Calculated properties

Within hybrid DFT (HSE06), Rb<sub>2</sub>Ni<sub>2</sub>CoS<sub>4</sub> (Fmmm, No. 69) is found to have a computed direct band gap of 2.36 eV.